Calculated properties

## AgScSe₂ [#166], temperature: 300, bands: hse06, carriers: holes, doping: 19
strained cells' levels (r²SCAN, without spin-orbit coupling) results
DP constant for holes: 2.2 eV

## Ca₃Sc₂Ge₃O₁₂ [#230]
r2SCAN meta-GGA results
elastic shear modulus: 71 GPa
modulus of elasticity in tension: 180 GPa

## Al₂Si₄O₁₀(O₂) [#2]
GW (G0W0@r²SCAN) results
computed energy band gap: 8.09 eV

## LaNi12 [I4/mmm]
r2SCAN meta-GGA results
crystallographic density Dx: 8.80 g/cm³
signed distance to the hull of all other phases (positive above): 59 meV per atom
atomisation energy per atom: 4.65 eV atom⁻¹
Fermi-level density of states: 1.13 per eV per atom